{"formula": "perovskite PbTiO3", "case": "(110) film at -2% biaxial strain, space group Pm, pseudocubic axes a ≤ b", "xc": "DFT-PBEsol", "remark": "not checked against measurements", "avg. Ti polar shift ∥ a [Å]": 0.060, "mean polar displacement Δ_Ti along b [Å]": 0.260, "site-averaged Ti polar displacement δc [Å]": 0.000}
{"formula": "rutile TiO2 with 1 Ti replaced by Zn and 1 by W in a supercell of 16 formula units", "case": "energetically lowest arrangement found, zero-stress geometry, Fmm2, a_rutile ≤ b_rutile (ideal rutile cell)", "xc": "r²SCAN+rVV10", "remark": "not checked against measurements; undoped rutile TiO2 comes out much too soft; includes local shifts around the defects", "avg. Ti polar shift ∥ a [Å]": 0.000, "mean polar displacement Δ_Ti along b [Å]": 0.000, "site-averaged Ti polar displacement δc [Å]": 0.000, "ionic contribution to the polarization based on formal charges [μC cm⁻²]": 0.7}
{"formula": "perovskite-phase BaTiO3 with 1 aluminum substituted for titanium and 1 hydrogen interstitial for every 8 formula units", "case": "lowest-energy configuration found, zero stress, space group P1, pseudocubic axes with a ≤ b ≤ c", "xc": "DFT-PBEsol", "remark": "not checked against measurements; includes local shifts around the defects", "avg. Ti polar shift ∥ a [Å]": 0.008, "mean polar displacement Δ_Ti along b [Å]": 0.095, "site-averaged Ti polar displacement δc [Å]": 0.137}
{"formula": "perovskite cell of 8 BaTiO3 units with co-substitution of 4 Ba by Sr and 4 Ti by Hf", "case": "single SQS, zero stress, space group P1, pseudocubic axes with a ≤ b ≤ c", "xc": "r²SCAN+rVV10", "remark": "not checked against measurements; includes local shifts around the defects", "avg. Ti polar shift ∥ a [Å]": 0.059, "mean polar displacement Δ_Ti along b [Å]": 0.053, "site-averaged Ti polar displacement δc [Å]": 0.061}
{"formula": "rutile TiO2 supercell of 16 formula units containing 1 titanium vacancy and 4 P substituting for Ti", "case": "lowest in energy of the arrangements tried, relaxed to σij = 0, P1 space group, indexed on the ideal rutile cell with a ≤ b", "xc": "DFT (LDA)", "remark": "not checked against measurements; the rutile cell can't hold a distortion that may lower it; undoped rutile TiO2 comes out much too soft; includes local shifts around the defects", "avg. Ti polar shift ∥ a [Å]": 0.026, "mean polar displacement Δ_Ti along b [Å]": 0.004, "site-averaged Ti polar displacement δc [Å]": 0.025}
{"formula": "a (001) superlattice of perovskite BaTiO3 and BaSnO3", "case": "1 and 1 cation planes in turn, stress-free, space group Amm2, pseudocubic axes a ≤ b", "xc": "DFT (LDA)", "remark": "not checked against measurements", "avg. Ti polar shift ∥ a [Å]": 0.121, "mean polar displacement Δ_Ti along b [Å]": 0.121, "site-averaged Ti polar displacement δc [Å]": 0.000, "ionic contribution to the polarization based on formal charges [μC cm⁻²]": 13.1}
{"formula": "anatase TiO2 with 1 Sc for Ti and 1 interstitial Li in 16 formula units", "case": "lowest arrangement found, stress-free, space group Pmm2, the ideal anatase cell's axes a ≤ b", "xc": "DFT (LDA)", "remark": "not checked against measurements; includes local shifts around the defects", "avg. Ti polar shift ∥ a [Å]": 0.000, "mean polar displacement Δ_Ti along b [Å]": 0.000, "site-averaged Ti polar displacement δc [Å]": 0.002}
{"formula": "perovskite cell of 8 CaTiO3 units with co-substitution of 2 Ca by Na and 2 Ti by Ta", "case": "single SQS, zero stress, space group P1, pseudocubic axes with a ≤ b ≤ c", "xc": "DFT (LDA)", "remark": "not checked against measurements; the perovskite cell's tilts and polarity may come from its cation order; includes local shifts around the defects", "avg. Ti polar shift ∥ a [Å]": 0.006, "mean polar displacement Δ_Ti along b [Å]": 0.014, "site-averaged Ti polar displacement δc [Å]": 0.087}